- bare monoclinic ZrO2(-111), surface Zr atom (bonded to 5 O, and to O of the adsorbate; 1.0 Å below the adsorbate-free surface's top heavy atom) beside reacted tBuOH (split into C4H9O (on Zr) and H (on O)), coverage 0.75 per nm²: HSE06 ΔSCF on r²SCAN+rVV10 geometries (remark: its lab check passed, but had no case like this; its calibration, in a metal, may not carry over; other products may be lower; less sure for a transition metal in a compound) Zr 3d5/2 core-level binding energy (CLBE, from the surface's pre-adsorption vacuum level, aligned to one measured peak) 186.63 eV